formula  case  method  remark  X-ray absorption onset E_onset at the O K edge (0.25 Mb criterion) [eV]  E_centroid (O K-edge XAS, 528–548 eV) [eV]  O K-edge XANES peak energy (peak 1 of 5) [eV]  position of the 2nd of 5 oxygen K-edge absorption peaks [eV]  O K-edge absorption peak energy (3rd of 5 peaks) [eV]  photon energy of the 4th of 5 absorption maxima at the oxygen K edge [eV]
amorphous In-Ga-Zn oxide (In:Ga:Zn = 2:1:2)  O atom (neighbours Ga at 1.89 Å (which has 5 O), Zn at 1.90 Å (4 O), Zn at 1.91 Å (5 O); 3.95 Å from the defect) at an O vacancy (charge 0; the missing O was bonded to 1 In and 3 Zn; nearest metals Zn at 1.5 Å, In at 1.9 Å, Zn at 2.3 Å, Zn at 2.5 Å and Zn at 3.7 Å), 1 eV broadening, energy scale calibrated to ZnO's measured peak  LAK with a full core hole on r²SCAN geometries  such values missed their lab check; a learned potential made the glass  531.85  538.94  534.5  536.0  538.7  541.3